First-principles data

| formula | symmetry | method | result |
|---|---|---|---|
| tetragonal Zr3Te (zirconium telluride) | P42/n | r²SCAN | shortest Zr–Te bond length 2.86 Å |
| cubic intermetallic MoMn4Ga | F-43m | r²SCAN | Mn–Mn nearest-neighbor distance 2.37 Å; shortest Mn–Ga bond length 2.80 Å; shortest Mo–Mn bond length 2.81 Å |
| rhombohedral intermetallic Nb3Mo4 | R-3 | r²SCAN | Mo–Mo nearest-neighbor distance 2.76 Å; shortest Nb–Mo bond length 2.77 Å |
| Cs2KPaS4 | P2/m | r2SCAN+rVV10 | shortest Pa–S bond length 2.55 Å; shortest K–S bond length 3.11 Å; shortest Cs–S bond length 3.37 Å |
| cubic Ni8IrS8 (nickel iridium sulfide) | Fm-3m | r²SCAN | shortest Ni–S bond length 2.13 Å; shortest Ir–S bond length 2.40 Å |
| C28H20Fe2N4O20Sr | P-1 | r2SCAN+rVV10 | shortest O–H bond length 0.97 Å; shortest C–H bond length 1.08 Å; shortest C–O bond length 1.23 Å; shortest C–N bond length 1.33 Å; C–C nearest-neighbor distance 1.38 Å; shortest Fe–O bond length 1.95 Å |
| K2ScAlO4 | I-4 | r²SCAN | shortest Al–O bond length 1.77 Å; shortest Sc–O bond length 1.97 Å; shortest K–O bond length 2.71 Å |
| rhombohedral LiAgPb2F6 (lithium silver lead fluoride) | R-3 | r²SCAN | shortest Li–F bond length 2.01 Å; shortest Pb–F bond length 2.37 Å; shortest Ag–F bond length 2.43 Å |